Task: estimate the r²SCAN shifted to the HSE06 gap result for Ca$_2$Cu$_2$GaLaO$_7$ (#1).
Answer: RI (λ = 589 nm, ⊥ ab plane) 1.98, principal refractive index at 589 nm (8° from a) 2.43 and n(589 nm) at 7° from the b axis 2.47

Task: estimate the r²SCAN result for Zr3GaN (Cmcm).
Answer: Zr 4d PDOS at E$_F$ (states/eV/Zr atom) 0.74, Ga 4s PDOS at E$_F$ (states/eV/Ga atom) 0.018, Ga 4p PDOS at E$_F$ (states/eV/Ga atom) 0.19 and N 2p PDOS at E$_F$ (states/eV/N atom) 0.043

Task: estimate the r²SCAN+rVV10 result for Ag2TeSeS2 (Cc).
Answer: electron band mass 0.61 m_e

Task: estimate the r²SCAN+rVV10 result for Ba$_6$GaSb$_2$ (#189).
Answer: shortest Ba–Sb bond length 3.46 Å and shortest Ba–Ga bond length 3.47 Å

Task: estimate the r²SCAN result for PdRu (#129).
Answer: real part ε$_1$ of the complex permittivity for 633 nm light -31 and ε$_2$ at 633 nm 39

Task: estimate the r²SCAN result for Cu$_6$Ga$_5$Zr$_3$ (#71).
Answer: average atomic basin volume of zirconium from Bader analysis 14.8 Å^3, average atomic basin volume of copper from Bader analysis 14.2 Å^3 and average atomic basin volume of gallium from Bader analysis 16.1 Å^3

Q: What does r²SCAN give for In$_5$ScTi$_4$ (#123)?
A: The log-log slope of magnetic moment versus volume is 1.89 and the bulk modulus (K) is 92.8 GPa.

Q: What does r²SCAN give for CaMg13 (Fm-3c)?
A: The real part ε$_1$ of the complex permittivity for 633 nm light is -27 and the ε$_2$ at 633 nm is 14.

Task: estimate the r²SCAN result for F$_2$FrNa (#129).
Answer: average atomic basin volume of francium from Bader analysis 38.9 Å^3, average atomic basin volume of sodium from Bader analysis 8.1 Å^3 and average atomic basin volume of fluorine from Bader analysis 17.4 Å^3

Task: estimate the r²SCAN result for cubic perovskite O$_3$SrTa.
Answer: elastic shear modulus 88.3 GPa, Young's modulus E 231 GPa, Poisson's ratio 0.31, crystallographic density D$_x$ 8.02 g/cc, bulk modulus (K) 201 GPa and universal elastic anisotropy index 1.2

Q: What does r²SCAN give for LaAuGa (P-6m2)?
A: The N(E$_F$) is 0.45 per eV per atom.

Q: What does r²SCAN+rVV10 give for AgBaSe$_3$Te (#11)?
A: The electric field gradient V$_{zz}$ at Te is -48.3 ×10²¹ V/m² and the tellurium electric field gradient (EFG) asymmetry parameter is 0.42.

Task: estimate the HSE06 result for KZrTe2 (R3m).
Answer: maximum absolute local magnetic moment on Zr (atomic-sphere integration) 0.45 μB

Task: estimate the r²SCAN+rVV10 result for LaSe$_3$Y$_2$ (#71).
Answer: ε$_2$^inter(0.5 eV) 24, ε$_2$^inter(0.75 eV) 7.3, ε$_2$^inter(1 eV) 3.9, ε$_2$^inter(1.25 eV) 2.9, ε$_2$^inter(1.5 eV) 2.3 and ε$_2$^inter(2 eV) 2.9

Task: estimate the r²SCAN+rVV10 result for Sr2RhPd3Bi4 (P-4m2).
Answer: worst-axis resistivity scaling figure of merit ρ$_0$ × λ 93.7 ×10⁻¹⁶ Ω m²

Task: estimate the r²SCAN+rVV10 result for Cs2TaI4Br2 (C2/m).
Answer: conduction-band density-of-states effective mass 2.4 m_e, effective DOS N$_c$ (T = 300 K) 9.4e+19 cm^-3, separation between the lowest conduction band and the next one of the same spin 0.06 eV, valence-band hole effective mass 8.8 m_e, hole DOS mass m$_{dh}$ 6.0 m_e and N$_v$ at 300 K 3.7e+20 cm^-3

Task: estimate the r²SCAN result for Y2VMoSi2C (Cm).
Answer: unscreened free-carrier plasma energy ħω_p 2.48 eV, minimum unscreened plasma energy over polarizations 2.26 eV, lowest volume plasmon energy E$_p$ 17.01 eV, solar absorptance of an opaque sample 50 %, luminous transmittance T$_{lum}$ for a 10 nm thin film 24 % and width of the photon-energy range with hyperbolic dispersion 0.00 eV

Task: estimate the r²SCAN result for CuNiS$_4$Sn (#74).
Answer: electric field gradient V$_{zz}$ at Cu 2.15 ×10²¹ V/m², copper electric field gradient (EFG) asymmetry parameter 0.49, unsigned quadrupole coupling constant (QCC) of Cu 11.4 MHz, highest Cu NQR frequency 5.93 MHz, electric field gradient V$_{zz}$ at Ni -0.42 ×10²¹ V/m² and nickel electric field gradient (EFG) asymmetry parameter 0.58

Task: estimate the r²SCAN+U result for Ba$_2$O$_6$WY (#166).
Answer: energy above the convex hull 1 meV per atom and crystallographic density D$_x$ 7.16 g/cc

Q: What does r²SCAN + spin-orbit coupling give for KTl2V3F12 (R-3m)?
A: The orbital magnetic moment of vanadium with spins along c is -0.045 μB and the V orbital magnetic moment (spin quantization axis along a) is -0.029 μB.

Task: estimate the r²SCAN+U result for CsEuFeO$_3$ (#63).
Answer: Eu 5d PDOS at E$_F$ (states/eV/Eu atom) 0.061, Eu 4f PDOS at E$_F$ (states/eV/Eu atom) 2.05, Fe 3d PDOS at E$_F$ (states/eV/Fe atom) 0.20 and O 2p PDOS at E$_F$ (states/eV/O atom) 0.049

Task: estimate the r²SCAN result for InNi$_4$Ti$_5$ (#83).
Answer: N(E$_F$) 0.78 per eV per atom

Task: estimate the r²SCAN result for Mg2Pt2Zn (Immm).
Answer: compression modulus 115 GPa

Q: What does r²SCAN give for Ge$_2$LiPdTh (#119)?
A: The average Li Bader charge is 0.84 e, the average Th Bader charge is 1.75 e, the average Pd Bader charge is -0.87 e and the average Ge Bader charge is -0.86 e.

Q: What does r²SCAN+U give for Mn2Pt2O7 (Fd-3m)?
A: The ε$_2$^inter(0.5 eV) is 15, the ε$_2$^inter(0.75 eV) is 18, the ε$_2$^inter(1 eV) is 9.3, the ε$_2$^inter(1.25 eV) is 6.4, the ε$_2$^inter(1.5 eV) is 4.0 and the ε$_2$^inter(2 eV) is 3.6.

Q: What does r²SCAN give for BiGa$_3$ (#99)?
A: The bismuth 6p band centre (filled states only, Fermi level at zero) is -2.91 eV.

Task: estimate the r²SCAN result for ScFeGe (Pnma).
Answer: electric field gradient V$_{zz}$ at Sc -1.02 ×10²¹ V/m², scandium electric field gradient (EFG) asymmetry parameter 0.44, unsigned quadrupole coupling constant (QCC) of Sc 5.40 MHz, highest Sc NQR frequency 1.13 MHz, electric field gradient V$_{zz}$ at Fe -1.00 ×10²¹ V/m² and iron electric field gradient (EFG) asymmetry parameter 0.07

Task: estimate the r²SCAN + spin-orbit coupling result for C$_{15}$H$_{11}$N$_3$O$_3$ (#9).
Answer: spin-orbit-induced spin splitting in the valence band 0.00 meV and CB spin splitting 0.00 meV

Q: What does r²SCAN give for F$_{10}$HgSr$_4$ (#87)?
A: The average atomic basin volume of strontium from Bader analysis is 16.3 Å^3, the average atomic basin volume of mercury from Bader analysis is 17.9 Å^3 and the average atomic basin volume of fluorine from Bader analysis is 15.1 Å^3.

Q: What does r²SCAN shifted to the HSE06 gap give for BGaNa$_2$Se$_4$ (#82)?
A: The long-wavelength limit of the optical refractive index n$_∞$ is 2.33, the electronic part of the relative permittivity (ε$_{el}$) is 5.45, the refractive index n (λ = 589 nm) is 2.47, the optical anisotropy Δn in the long-wavelength limit is 0.073, the birefringence at 589 nm is 0.065 and the ν$_d$ is 13.

Q: What does r²SCAN give for MgMnPd$_6$ (#107)?
A: The total magnetic moment per atom is 0.66 μ_B/atom.

Q: What does r²SCAN give for AlKP$_2$S$_7$ (#5)?
A: The mean atomic volume is 24.1 Å3/atom.